Calculated properties

Compound, System, Functional, Remark, Result
single W adatom on freestanding single-layer h-BN with an N-centred tetravacancy (central N and its three neighbours removed), at the transition state for passing through, r2SCAN+rVV10, -, "atom–sheet distance, measured from the sheet's mid-plane 0.00 angstrom; Q_B(W) 2.15 e; Hirshfeld spin moment of W 1.30 μ_B; M_tot 0 μ_B; shortest W-N distance 2.02 angstrom; shortest W-B distance 2.53 angstrom"
gas-phase dissociation EtSH⁻ (in loosely held pieces) → CH3CHSH⁻ + H, parent molecule: ethanethiol, ωB97M-V//ωB97X-D3(BJ), not checked against measurements; the ion is at best metastable, ΔE_diss(0 K) 2.77 eV